{"formula": "Al0.875Ga0.125As0.0625Sb0.9375/Hg0.0625Zn0.9375Te on GaSb(110)", "xc": "HSE06 with spin–orbit coupling", "remark": "this method failed a lab check: barrier for electrons", "CBO (Hg0.0625Zn0.9375Te relative to Al0.875Ga0.125As0.0625Sb0.9375) [eV]": -0.041}
{"formula": "MoNi4 on ZnO(000-1)", "xc": "DFT (r2SCAN)", "interfacial energy [J/m²]": 2.15}
{"formula": "LaCu2 on AlGaN2(000-1)", "xc": "DFT (r2SCAN)", "interfacial energy [J/m²]": 0.23}
{"formula": "AlGaAs (Al content 31.25%)/AlAsP (P content 68.75%) interface, coherently strained to (110)-oriented GaAs", "xc": "HSE06 with spin–orbit coupling", "CBO (AlAs0.3125P0.6875 relative to Al0.3125Ga0.6875As) [eV]": -0.349, "VBO (Al0.3125Ga0.6875As relative to AlAs0.3125P0.6875) [eV]": 0.616, "calculated E_g(Al0.3125Ga0.6875As) [eV]": 1.719, "calculated E_g(AlAs0.3125P0.6875) [eV]": 1.986}
{"formula": "V3Pd/InAlP2(110) Schottky junction", "xc": "r²SCAN with HSE06 band edges", "remark": "this method failed its lab check", "n-type barrier height [eV]": 0.93, "p-type barrier height [eV]": 1.30}
{"formula": "NiAs(10-10) [P63/mmc] on a Ca2Al2O5(010) [Ima2] substrate", "xc": "r²SCAN+rVV10", "remark": "this method failed a lab check: work of separation", "interfacial work of separation [J/m²]": 0.83}
{"formula": "NiAl/O-terminated diamond(110) Schottky junction", "xc": "DFT (r2SCAN)", "interfacial energy [J/m²]": -2.02}
{"formula": "BiO2(100) [C2/c] on a Rb2Se(110) [Fm-3m] substrate", "xc": "r²SCAN+rVV10", "interfacial work of separation [J/m²]": 0.77, "shortest interatomic distance across the interface [angstrom]": 2.64, "interfacial dipole energy [eV]": 0.45}
{"formula": "Rh(100)/single-layer Bi2Se3", "xc": "r²SCAN+rVV10", "remark": "the sheet didn't stay whole", "ideal work of separation (unrelaxed) [J/m²]": 3.685, "vertical distance between the monolayer and the surface [angstrom]": 1.792, "WF of the contact [eV]": 5.217, "vacuum level with the sheet relative to that without it [eV]": -0.220}
{"formula": "interfacial N occupying the Si site in the C54-TiSi2(010)/Si(001) contact", "case": "1.35×10¹⁴ cm⁻²", "xc": "DFT (r2SCAN)", "remark": "another sort of site lies lower; a nearly equal site gives another shift; the contact is strongly strained; an idealized interface; this method failed its lab check", "dopant segregation energy (interface minus Si bulk) [eV]": -2.18, "dopant segregation energy, C54 TiSi2 bulk to interface [eV]": -2.51, "ΔE_part (C54-TiSi2 − Si) [eV]": 0.33}
{"formula": "TiFe2Ga on α-Ga2O3(0001)", "xc": "r²SCAN with HSE06 band edges", "remark": "this method failed its lab check", "n-type barrier height [eV]": 0.08, "p-type barrier height [eV]": 4.54}
{"formula": "TiN(001)/Li3PO4(010) (lithiophosphate type)", "xc": "r²SCAN+rVV10", "remark": "this method failed a lab check: a work of adhesion's change between two substrates", "interfacial work of separation [J/m²]": 0.63, "work of adhesion (capped at twice the metal surface energy) [J/m²]": 0.63, "Young–Dupré contact angle [°]": 130}
{"formula": "Ba2OTe(001) [P4/nmm] on a SrCO3(101) [Pnma] substrate", "xc": "r²SCAN+rVV10", "interfacial work of separation [J/m²]": 0.74, "shortest interatomic distance across the interface [angstrom]": 2.82, "interfacial dipole energy [eV]": 0.57}
{"formula": "Sb(0001)/MgWO4(010) (wolframite type)", "xc": "r²SCAN+rVV10 with HSE06 band edges", "n-type barrier height [eV]": 1.29}
{"formula": "VSn2/GaAs(100) Schottky junction", "xc": "DFT (r2SCAN)", "interfacial energy [J/m²]": 0.94}
{"formula": "VSi2/Si(111) Schottky junction, with interfacial Sn", "xc": "r²SCAN with HSE06 band edges", "remark": "this method failed its lab check", "n-type barrier height [eV]": 0.54, "p-type barrier height [eV]": 0.58}